First-principles data

crystal; symmetry; functional; average nearest-neighbor distance around Rb (CN = 2) [angstrom]
Rb3KCu4O4; Imm2; hybrid DFT (HSE06); 2.815